Calculations on a Cu-for-Hg substitution (site 2 of 2) in ZnHg₂MgS₄ (P3m1, No. 156) (1 in 8) with PBEsol (remark: doubtful: the moment doesn't fit the electron count, so bands are partly filled on this k-mesh) yield a net spin moment of the cell of 0.556 μB and a largest spin moment on one atom of 0.148 μB.